compound	system	method	remark	result
vacuum-separated ZrO₂ (111) slab containing 8 cation layers and constructed from the monoclinic structure (space group P21/c)	4 H₂O(ads) per side per cell, cell area 49 Å²	r2SCAN+rVV10	not checked against measurements; sensitive to the arrangement of H; the k-mesh can miss a band edge	E_vac − E_CBM(bulk) averaged over both faces 2.27 eV
a free-standing (110) film of 6 cation layers cut from tetragonal (P42/nmc) HfO2	indexed on a 3.6 × 3.6 × 5.2 Å cell, in-plane lattice relaxed, with areas as cut, bare, held to its symmetry	HSE06 on r2SCAN+rVV10 geometries	not checked against measurements; keeps its phase only while its symmetry is held; the k-mesh can miss a band edge	E_vac − E_CBM(bulk) averaged over both faces 2.91 eV
free-standing (111) slab of polar orthorhombic (Pca21) Hf₀.₅Zr₀.₅O₂ with 5 cation layers	c as the polar axis, Hf layers alternating with Zr layers, each surface carrying 5 adsorbed H₂O per 45 Å²	one-shot HSE06 on r2SCAN+rVV10 orbitals and geometries	not checked against measurements; some molecules are loosely bound and turn easily; sensitive to the arrangement of H; the k-mesh can miss a band edge	electron affinity from the bulk CBM at the positive polar surface -0.43 eV; Eea relative to the bulk conduction-band edge (negatively polarised face) 2.18 eV